{"compound": "L12 Pt3Ga", "method": "r2SCAN", "lowest optical phonon at the zone centre (negative if imaginary) [cm⁻¹]": 89.39}
{"compound": "NaAcSbH", "space_group": "P-6m2, hexagonal", "system": "+1% [0001] uniaxial strain", "method": "r2SCAN+SOC", "calculated band gap [eV]": 1.12}